[MACE-MPA-0 (machine-learned potential)] Na₂Sn₅Bi [I4/mmm] (remark: doubtful: the cell and its end members may not have kept one structure): energy of mixing ΔE_mix (reference states: NaSn₃ and NaBi₃, both in space group Pm3̄m) = 2.910 meV atom⁻¹
[MACE-MPA-0 (machine-learned potential)] NaSnBi₂ [P4/mmm] (remark: doubtful: the cell and its end members may not have kept one structure): energy of mixing ΔE_mix (reference states: NaSn₃ and NaBi₃, both in space group Pm3̄m) = -1.908 meV atom⁻¹